compound  symmetry  experimental value  method  optical absorption threshold at 10 per micron [eV]  power reflection coefficient at 589 nm [%]  real refractive index (589 nm)  589 nm extinction coefficient  real refractive index (193 nm)  193 nm extinction coefficient
trigonal silicon carbide  P3m1, #156  SiC (wurtzite, P63mc): refractive index 2.648 (at 589.5 nm)  mBJ  5.572  18.64  2.519  0.000  3.815  0.719
trigonal HgGeS  P3m1, #156  -  DFT (r2SCAN)  1.650  39.26  3.564  1.625  1.516  2.275